Computed values

[r2SCAN meta-GGA] CK2O7PTm (P21/m, no. 11): electron mass (at 3° from a) = 0.56 m_e, electron mass (across that direction) = 0.62 m_e
[r2SCAN+rVV10] Br2Cs3F (Cmcm, no. 63): electron mass (along c) = 0.37 m_e, electron mass (along a) = 0.52 m_e, electron mass (along b) = 0.56 m_e
[r2SCAN meta-GGA] Ag2ScAlO4 (P-3m1): electron mass (in the ab plane) = 0.97 m_e, electron mass (along c) = 0.28 m_e
[r2SCAN meta-GGA] La2Hf2O5S2 (I4/mmm): electron mass (in the ab plane) = 0.47 m_e
[r2SCAN meta-GGA] AsNa (P21/c, no. 14): electron mass (at 3° from the normal to the bc plane) = 0.28 m_e, electron mass (along b) = 0.40 m_e, electron mass (at 3° from c) = 0.50 m_e
[r2SCAN meta-GGA] Ba2La2O12W2Zn (R-3, no. 148): electron mass (in the ab plane) = 2.3 m_e, electron mass (along c) = 30 m_e
[r2SCAN meta-GGA] BaPt2S4 (P21/m, no. 11): electron mass (at 2° from the normal to the bc plane) = 0.50 m_e, electron mass (at 2° from c) = 1.5 m_e, electron mass (along b) = 3.0 m_e
[r2SCAN meta-GGA] ZrTiNi2Sn2 (Pm): electron mass (along b) = 0.71 m_e, electron mass (at 7° from a) = 0.73 m_e, electron mass (at 7° from the normal to the ab plane) = 0.75 m_e
[r2SCAN meta-GGA] GaO6Tb3 (Cmc21, no. 36): electron mass (along c) = 0.45 m_e, electron mass (along a) = 0.47 m_e, electron mass (along b) = 0.48 m_e
[r2SCAN meta-GGA] CaH4Rb2 (I4/mmm, no. 139): electron mass (in the ab plane) = 0.55 m_e, electron mass (along c) = 16 m_e
[r2SCAN+rVV10] Al2Te2Se (Imm2): electron mass (along b) = 0.31 m_e, electron mass (along a) = 0.34 m_e, electron mass (along c) = 1.3 m_e
[r2SCAN+rVV10] C28H26N4O10S2 (P-1, no. 2): electron mass (along a) = 4.5 m_e
[r2SCAN meta-GGA] Ca2IrK2O6 (C2/m, no. 12): electron mass (along a) = 3.0 m_e
[r2SCAN+rVV10] C10H8ClN3O2 (P-1, no. 2): electron mass (at 2° from c) = 7.1 m_e, electron mass (at 12° from the normal to the bc plane) = 32 m_e
[r2SCAN meta-GGA] Ba2CaF6 (Immm, no. 71): electron mass (along a) = 0.52 m_e, electron mass (along c) = 0.54 m_e, electron mass (along b) = 0.58 m_e
[r2SCAN meta-GGA] Dy2O3 (P-3m1): electron mass (in the ab plane) = 0.74 m_e, electron mass (along c) = 1.0 m_e
[r2SCAN+U+rVV10] (NH4)2MnCl4·2H2O (I-42m, no. 121): electron mass (in the ab plane) = 0.41 m_e, electron mass (along c) = 0.44 m_e
[r2SCAN meta-GGA] As2CdF13H (P21/c, no. 14): electron mass (at 17° from the normal to the ab plane) = 0.69 m_e, electron mass (at 17° from a) = 0.74 m_e, electron mass (along b) = 0.78 m_e
[r2SCAN meta-GGA] Ni3S8Ta2 (Pbam, no. 55): electron mass (along c) = 0.31 m_e, electron mass (along a) = 3.1 m_e, electron mass (along b) = 3.7 m_e
[r2SCAN+rVV10] Cl8Sn2U (C2/m, no. 12): electron mass (along b) = 3.4 m_e, electron mass (along a) = 3.7 m_e
[r2SCAN meta-GGA] Ba(OH)Br (Pnma): electron mass (along b) = 0.35 m_e, electron mass (along c) = 0.43 m_e, electron mass (along a) = 0.44 m_e
[r2SCAN meta-GGA] K3NiO2 (P42/mnm, no. 136): electron mass (in the ab plane) = 5.2 m_e, electron mass (along c) = 13 m_e
[r2SCAN meta-GGA] silicon(IV) sulfide (Pna21, no. 33): electron mass (along c) = 0.63 m_e, electron mass (along b) = 1.3 m_e, electron mass (along a) = 2.7 m_e
[r2SCAN+U] AgF6Na2Ni (P21/c, no. 14): electron mass (along b) = 0.91 m_e, electron mass (along a) = 2.7 m_e
[r2SCAN+rVV10] InS3Si (C2/m, no. 12): electron mass (along b) = 0.19 m_e, electron mass (at 3° from the normal to the bc plane) = 1.2 m_e, electron mass (at 3° from c) = 4.6 m_e
[r2SCAN+U] CaMo2O4 (Cmcm, no. 63): electron mass (along a) = 0.99 m_e, electron mass (along b) = 3.4 m_e, electron mass (along c) = 3.7 m_e
[r2SCAN+rVV10] Br6Cu2Zr (R-3, no. 148): electron mass (in the ab plane) = 1.3 m_e, electron mass (along c) = 24 m_e
[r2SCAN+rVV10] C24H26N2O14Zn2 (P-1, no. 2): electron mass (along b) = 11 m_e
[r2SCAN meta-GGA] AgF5Ir (C2/c, no. 15): electron mass (along a) = 7.2 m_e, electron mass (along b) = 10 m_e
[r2SCAN meta-GGA] Ca2N4PuZr (P2/m, no. 10): electron mass (at 8° from [101]) = 0.33 m_e, electron mass (along b) = 0.35 m_e, electron mass (at 8° from [10−1]) = 0.90 m_e
[r2SCAN meta-GGA] B8Nd2O15 (P2/c, no. 13): electron mass (along b) = 2.0 m_e, electron mass (normal to the ab plane) = 2.3 m_e, electron mass (along a) = 5.5 m_e
[r2SCAN+U] Gd4Mo4O11 (Pbam, no. 55): electron mass (along c) = 1.4 m_e